| formula | symmetry | case | theory | e²qQ/h for ⁶⁹Ga [MHz] | nuclear quadrupole coupling asymmetry η | N↑ − N↓ in the atom's Voronoi cell [electrons] | l = 0 projected spin population in the atom's PAW sphere [electrons] | d-orbital spin population in the atom's PAW sphere [electrons] |
|---|---|---|---|---|---|---|---|---|
| wurtzite gallium mononitride | P63mc | Ga-on-N antisite defect, charge -1, spin 1/2, about Cs symmetry, nucleus: Ga with 3 N at 1.97 to 1.98 Å and 1 Ga at 2.20 Å, 2.2 Å from the atom with the most spin | HSE06 | -28.0 | 0.25 | 0.012 | -0.002 | 0.005 |